Computed values

## interfacial O-vacancy–NH complex at the monoclinic HfO2(001)/amorphous SiO2 interface, 0.7 Å into the monoclinic HfO2 from interface 1
HSE results
remark: one site in one model; this method missed its lab check
isotropic Si-29 hyperfine coupling of the atom with the most spin (charge state -1): -1197.0 MHz

## interstitial O near the interface of HfO2 on Si(001), 0.9 Å into the Si from interface 2, the lower (001) face of Si against HfO2, bonded to 2 Si at charge 0, bonded to 2 Si at charge -2
HSE results
remark: one site in one model; its rebonding leaves an atom further out short of a bond; this method missed its lab check
isotropic Si-29 hyperfine coupling of the atom with the most spin (charge state -1): -254.6 MHz

## O vacancy near the (1-100)-oriented 4H-SiC/SiO2 interface, 4.4 Å into the amorphous SiO2 from interface 1, at a site bonded to 2 Si
HSE results
remark: one site in one model; this method missed its lab check
isotropic Si-29 hyperfine coupling of the atom with the most spin (charge state +1): -1186.6 MHz

## vacant N site with H introduced at the defect near the boundary between Si3N4 and (001)-oriented Si, 0.3 Å into the amorphous Si3N4 from interface 1
HSE results
remark: one site in one model; the defect moves or rebonds away from this site; this method missed its lab check
isotropic Si-29 hyperfine coupling of the atom with the most spin (charge state +1): -307.5 MHz